LaIn2 (P6/mmm)
functional: r²SCAN
bulk modulus B0: 56 GPa